| Formula | Case | Method | Remark | Binding energy (positive if bound) relative to interstitial F 5.0 Å into the amorphous InGaZnO4 (Fermi level at the VBM of amorphous InGaZnO4) [eV] | Binding energy (positive if bound) relative to interstitial F 5.0 Å into the amorphous InGaZnO4 (Fermi level at mid-gap of amorphous InGaZnO4) [eV] | Binding energy (positive if bound) relative to interstitial F 5.0 Å into the amorphous InGaZnO4 (Fermi level at the CBM of amorphous InGaZnO4) [eV] |
|---|---|---|---|---|---|---|
| V_O with added F near the a-HfO2/a-InGaZnO4 interface | at a depth of 6.3 Å in amorphous InGaZnO4 from interface 1 | r2SCAN meta-GGA | one site in one model; a nearby site is lower; a lower state of another sort isn't counted; a lower structure may be missing; not checked against measurements | 1.97 | 1.97 | 1.97 |